First-principles data

Task: estimate the rev-vdW-DF2 result for adsorbed CH<sub>2</sub>N on Ru(10-11).
Answer: net Bader charge on the adsorbate -0.60 e, work function change on adsorption (one adsorbate per 0.93 nm²) -0.37 eV and highest harmonic wavenumber of the adsorbate 3079 cm-1

Task: estimate the rev-vdW-DF2 result for Mo(N(CH3)2) adsorbed on Si-terminated tetragonal MoSi2(112).
Answer: net Bader charge on the adsorbate -0.47 e, work function change on adsorption (one adsorbate per 1.24 nm²) -0.69 eV and highest harmonic wavenumber of the adsorbate 3014 cm-1

Task: estimate the r²SCAN+rVV10 result for atomic F adsorbed on α-cristobalite SiO2(101) with 4.9 OCH3 per nm² (areal density of adsorbates: 0.61 nm⁻²) (remark: distant slab atoms move, so it may depend on the cell's size; at best metastable, as a reacted form is lower in r2SCAN+rVV10).
Answer: net Bader charge on the adsorbate -0.85 e, vacuum level shift on adsorption -0.05 eV and magnitude of the adsorbate's Hirshfeld spin moment 0.03 μB

Task: estimate the rev-vdW-DF2 result for adsorbed Al(CH<sub>3</sub>)Cl on Mo(111) (remark: some starts fell apart, so it may be short-lived).
Answer: net Bader charge on the adsorbate -0.14 e, work function change on adsorption (one adsorbate per 1.2 nm²) -0.03 eV and highest harmonic wavenumber of the adsorbate 2961 cm-1

Task: estimate the rev-vdW-DF2 result for Hf(HI)NI on the mixed hafnium/nitrogen-terminated HfN (100) surface (remark: the program warned about an electronic state).
Answer: net Bader charge on the adsorbate -0.82 e, work function change on adsorption (one adsorbate per 1.03 nm²) 1.20 eV and highest harmonic wavenumber of the adsorbate 1128 cm-1

Task: estimate the r²SCAN+rVV10 result for adsorbed CF<sub>3</sub> on clean TiN(100) (intact molecule, surface coverage 0.86 nm^-2).
Answer: net Bader charge on the adsorbate -0.75 e, work function change on adsorption 0.85 eV and magnitude of the adsorbate's Hirshfeld spin moment 0.00 μB

Task: estimate the r²SCAN+rVV10 result for TeEt2 adsorbed on bare Cu(111) (coverage 1.14 per nm², intact).
Answer: net Bader charge on the adsorbate 0.18 e and work function change on adsorption -1.40 eV

Q: What does r²SCAN+rVV10 give for Br<sub>2</sub>(ads) on a-Al<sub>2</sub>O<sub>3</sub>, OH site density 7.2 /nm² (intact molecule, surface coverage 0.90 nm^-2) (remark: one small patch, and a learned potential made the glass; the surface is metastable, as it has a lower form; a bond of the surface opens)?
A: The net Bader charge on the adsorbate is -0.17 e and the vacuum level shift on adsorption is 0.33 eV.

Task: estimate the r²SCAN+rVV10 result for hydroxylated monoclinic HfO<sub>2</sub>(-111) (2.3 terminal OH and 2.3 bridging OH per nm²) with adsorbed SiH<sub>3</sub> (intact molecule, surface coverage 0.76 nm^-2).
Answer: net Bader charge on the adsorbate 0.92 e, vacuum level shift on adsorption 0.17 eV and magnitude of the adsorbate's Hirshfeld spin moment 0.00 μB

Task: estimate the rev-vdW-DF2 result for H(ads) on NiAl(110) with Al/Ni termination and 4.3 I(ads) per nm² already present (lateral cell area: 0.94 nm²).
Answer: net Bader charge on the adsorbate -0.44 e, work function change on adsorption -0.01 eV and highest harmonic wavenumber of the adsorbate 1102 cm-1

Task: estimate the rev-vdW-DF2 result for SiH2Cl adsorbed on Ni-terminated δ-Ni2Si(100) (axes b < a < c).
Answer: net Bader charge on the adsorbate 0.07 e, work function change on adsorption (one adsorbate per 1.05 nm²) 0.13 eV and highest harmonic wavenumber of the adsorbate 1521 cm-1

Q: What does rev-vdW-DF2 give for adsorbed RhH(PF<sub>3</sub>)<sub>2</sub> on Rh(111) (remark: a bond is so stretched that an adsorbate may be little more than its pieces; a ligand is bound by another atom than usual)?
A: The net Bader charge on the adsorbate is 0.07 e, the work function change on adsorption (one adsorbate per 1.01 nm²) is 0.00 eV and the highest harmonic wavenumber of the adsorbate is 1472 cm-1.

Q: What does r²SCAN+rVV10 give for GaMe3 adsorbed on hydroxylated wurtzite ZnO(10-10), with 3.0 terminal OH, 3.0 bridging OH and 3.0 H2O per nm² (intact molecule, surface coverage 0.75 nm^-2) (remark: a bond of the surface opens)?
A: The net Bader charge on the adsorbate is -0.08 e and the vacuum level shift on adsorption is 0.69 eV.

Q: What does r²SCAN+rVV10 give for HNMe2 adsorbed on Si(100)-(2×1), with one F on each dimer atom (coverage 0.85 per nm², intact)?
A: The net Bader charge on the adsorbate is 0.07 e and the vacuum level shift on adsorption is -0.76 eV.

Task: estimate the rev-vdW-DF2 result for NH3 adsorbed on Ir(111) precovered with 1.2 (MeCp) per nm² (1.61 nm² cell).
Answer: net Bader charge on the adsorbate 0.20 e, work function change on adsorption -0.44 eV and highest harmonic wavenumber of the adsorbate 3428 cm-1

Q: What does r²SCAN+rVV10 give for adsorbed H<sub>2</sub>O on rutile TiO<sub>2</sub>(110) after chlorination to 2.6 terminal plus 2.6 bridging Cl per nm² (intact molecule, surface coverage 0.87 nm^-2)?
A: The net Bader charge on the adsorbate is 0.05 e and the vacuum level shift on adsorption is -0.18 eV.